First-principles data

In the lab, bulk KF (Fm-3m) shows a band gap of 10.8 eV. Within HSE06@PBE, a (1 1 0) slab of KF (potassium fluoride) (Fm3̄m, cubic) (5.6 Å thick layer) is found to have a calculated E_gap of 6.38 eV.